Computed values

ωB97M-V/SMD//B3LYP-D4 with no outer waters gives aqueous-phase [Co(NH3)3(OH)(H2O)2]2+ (octahedrally coordinated, singlet spin state) an IAO net charge q(Co) of 1.38 e, an average net charge per ammonia ligand from IAO population analysis of 0.30 e, a net IAO charge on coordinated hydroxide of -0.60 e, a mean IAO partial charge on the H₂O ligands of 0.16 e and a q_IAO(most positive H) of 0.442 e.
ωB97M-V/SMD//B3LYP-D4 with no outer waters gives aqueous-phase [Co(CH4N2S)(H2O)5]2+ (octahedral, quartet, ligand bound by 1 S; ligand, in any protonation state: thiourea) an IAO net charge q(Co) of 1.38 e, an intrinsic atomic orbital charge on the thiourea ligand of 0.16 e, a mean IAO partial charge on the H₂O ligands of 0.09 e, a q_IAO(most positive H) of 0.438 e and a Co spin population of 2.78.
ωB97M-V/SMD//B3LYP-D4 with no outer waters gives aqueous [Co(CO3)(H2O)4] (distorted octahedral, quartet, ligand bound by 2 O; ligand, in any protonation state: carbonate) an IAO net charge q(Co) of 1.40 e, an IAO fragment charge of the CO3 ligand of -1.74 e, a mean IAO partial charge on the H₂O ligands of 0.08 e, a q_IAO(most positive H) of 0.434 e and a Co spin population of 2.77.
ωB97M-V/SMD//B3LYP-D4 with no outer waters gives the [Co(C3H2O4)2(H2O)2]²⁻ dianion in the aqueous phase (octahedral, quartet, ligand bound by 4 carboxyl O; ligand, in any protonation state: malonate) an IAO net charge q(Co) of 1.40 e, a mean intrinsic atomic orbital charge per malonate ligand of -1.77 e, a mean IAO partial charge on the H₂O ligands of 0.07 e, a q_IAO(most positive H) of 0.425 e and a Co spin population of 2.78.
ωB97M-V/SMD//B3LYP-D4 with no outer waters predicts that [Co(OH)2(H2O)4](aq) (octahedrally coordinated, quartet spin state) has an IAO net charge q(Co) of 1.38 e, a mean IAO partial charge on the H₂O ligands of 0.05 e, an average net charge per OH⁻ ligand from IAO population analysis of -0.80 e, a q_IAO(most positive H) of 0.422 e and a Co spin population of 2.78.
ωB97M-V/SMD//B3LYP-D4 with no outer waters gives aqueous [Co(C2H8N2)(OH)(H2O)2]⁺ (trigonal bipyramidal, quartet, ligand bound by 2 amine N; ligand, in any protonation state: ethylenediamine) an IAO net charge q(Co) of 1.36 e, an intrinsic atomic orbital charge on the ethylenediamine ligand of 0.27 e, a mean IAO partial charge on the H₂O ligands of 0.08 e, a net IAO charge on coordinated hydroxide of -0.78 e, a q_IAO(most positive H) of 0.438 e and a Co spin population of 2.75.
ωB97M-V/SMD//B3LYP-D4 with no outer waters predicts that aqueous-phase [Co(CH2N5)(H2O)5]2+ (octahedral, quintet, ligand bound by 1 ring N; ligand, in any protonation state: 5-aminotetrazolate) (remark: a ligand is largely a radical, so the oxidation state is only formal) has an IAO net charge q(Co) of 1.43 e, an intrinsic atomic orbital charge on the 5-aminotetrazolate ligand of 0.07 e, a mean IAO partial charge on the H₂O ligands of 0.10 e, a q_IAO(most positive H) of 0.440 e and a Co spin population of 2.80.
ωB97M-V/SMD//B3LYP-D4 with no outer waters gives the aqueous [CoCl(OH)(H2O)4]⁺ ion (octahedrally coordinated, singlet spin state) (remark: a closed shell was kept, though an open one is lower; a species may have a lower form) an IAO net charge q(Co) of 1.40 e, an IAO charge q(Cl) of the ligand atom of -0.58 e, a net IAO charge on coordinated hydroxide of -0.55 e, a mean IAO partial charge on the H₂O ligands of 0.18 e and a q_IAO(most positive H) of 0.445 e.
ωB97M-V/SMD//B3LYP-D4 with no outer waters gives the aqueous [Co(H3SiO4)(H2O)5]⁺ ion (octahedral, quartet, ligand bound by 1 O, protonated at O ×3; ligand, in any protonation state: silicate) an IAO net charge q(Co) of 1.42 e, an IAO fragment charge of the H3SiO4 ligand of -0.74 e, a mean IAO partial charge on the H₂O ligands of 0.06 e, a q_IAO(most positive H) of 0.434 e and a Co spin population of 2.79.
ωB97M-V/SMD//B3LYP-D4 with no outer waters predicts that [CoCl3(H2O)3]- in aqueous media (distorted octahedral, quartet) has an IAO net charge q(Co) of 1.31 e, an average Cl ligand charge (IAO) of -0.81 e, a mean IAO partial charge on the H₂O ligands of 0.04 e, a q_IAO(most positive H) of 0.414 e and a Co spin population of 2.77.
ωB97M-V/SMD//B3LYP-D4 with no outer waters gives aqueous [Co(NH2OH)(H2O)5]²⁺ (octahedral, quartet, ligand bound by 1 O on N, protonated at amine N; ligand, in any protonation state: hydroxylamine) an IAO net charge q(Co) of 1.42 e, an IAO fragment charge of the NH2OH ligand of 0.13 e, a mean IAO partial charge on the H₂O ligands of 0.09 e, a q_IAO(most positive H) of 0.437 e and a Co spin population of 2.78.
ωB97M-V/SMD//B3LYP-D4 with no outer waters predicts that [Co(C2H6O7P2)(H2O)4](aq) (octahedral, quartet, ligand bound by 2 phosphoryl O, protonated at alcohol O and phosphoryl O ×2; ligand, in any protonation state: 1-hydroxyethane-1,1-diphosphonate) has an IAO net charge q(Co) of 1.42 e, an intrinsic atomic orbital charge on the 1-hydroxyethane-1,1-diphosphonate ligand of -1.61 e, a mean IAO partial charge on the H₂O ligands of 0.05 e, a q_IAO(most positive H) of 0.434 e and a Co spin population of 2.80.
ωB97M-V/SMD//B3LYP-D4 with no outer waters predicts that the aqueous [CoI(H2O)5]⁺ ion (octahedrally coordinated, quartet spin state) has an IAO net charge q(Co) of 1.37 e, an IAO charge q(I) of the ligand atom of -0.79 e, a mean IAO partial charge on the H₂O ligands of 0.08 e, a q_IAO(most positive H) of 0.435 e and a Co spin population of 2.79.
ωB97M-V/SMD//B3LYP-D4 with no outer waters gives aqueous [Co(C6H5O)(H2O)5]⁺ (octahedral, quartet, ligand bound by 1 phenolic O; ligand, in any protonation state: phenolate) an IAO net charge q(Co) of 1.41 e, an intrinsic atomic orbital charge on the phenolate ligand of -0.80 e, a mean IAO partial charge on the H₂O ligands of 0.08 e, a q_IAO(most positive H) of 0.434 e and a Co spin population of 2.78.
ωB97M-V/SMD//B3LYP-D4 with no outer waters gives the aqueous [Co(NH3)3(OH)]⁺ ion (tetrahedral, quartet) an IAO net charge q(Co) of 1.34 e, an average net charge per ammonia ligand from IAO population analysis of 0.14 e, a net IAO charge on coordinated hydroxide of -0.78 e, a q_IAO(most positive H) of 0.372 e and a Co spin population of 2.73.
ωB97M-V/SMD//B3LYP-D4 with no outer waters predicts that aqueous-phase [Co(C2H3N3)(OH)(H2O)4]2+ (octahedral, singlet, ligand bound by 1 ring N, protonated at ring N; ligand, in any protonation state: 1,2,4-triazole) has an IAO net charge q(Co) of 1.45 e, an intrinsic atomic orbital charge on the 1,2,4-triazole ligand of 0.36 e, a mean IAO partial charge on the H₂O ligands of 0.18 e, a net IAO charge on coordinated hydroxide of -0.53 e and a q_IAO(most positive H) of 0.451 e.